First-principles data

When CH3C(CH)C(CH2)CH3* → CH3C(C)C(CH2)CH3* + H* on Ru(10-15) is calculated with harmonic transition-state theory on rev-vdW-DF2 (remark: this method missed its lab check on barriers), the log10 of the forward rate constant in s⁻¹ (200 °C) is 11.9, the log10 of the forward rate constant in s⁻¹ (300 °C) is 12.2, the log10 of the forward rate constant in s⁻¹ (400 °C) is 12.4 and the log10 of the backward rate constant in s⁻¹ (300 °C, per site at unit coverages) is 4.8.
We ran harmonic transition-state theory on r2SCAN+rVV10//rev-vdW-DF2 on splitting of Al(CH3)3Cl* into co-products Al(CH3)2Cl* and CH3* on the (111) face of molybdenum (remark: the same calculation in rev-vdW-DF2 missed its lab check on barriers) and found that its log10 of the forward rate constant in s⁻¹ (200 °C) is 11.9, its log10 of the forward rate constant in s⁻¹ (300 °C) is 12.1, its log10 of the forward rate constant in s⁻¹ (400 °C) is 12.2 and its log10 of the backward rate constant in s⁻¹ (300 °C, per site at unit coverages) is -2.8.
When the reaction Rh(hfac)(CO)2* + O* → Rh(CO)2* + CF3C(O)2CHC(CF3)O* on Rh(211) (hfac: hexafluoroacetylacetonate) is calculated with harmonic transition-state theory on RPBE//rev-vdW-DF2 (remark: the path may rise further; the barrier may be too low, as DFT didn't follow the whole path; a much lower path may exist; only an estimate, as no saddle converged), the log10 of the forward rate constant in s⁻¹ (200 °C, per site at unit coverages) is -2.9, the log10 of the forward rate constant in s⁻¹ (300 °C, per site at unit coverages) is -0.3, the log10 of the forward rate constant in s⁻¹ (400 °C, per site at unit coverages) is 1.5 and the log10 of the backward rate constant in s⁻¹ (300 °C, per site at unit coverages) is 10.4.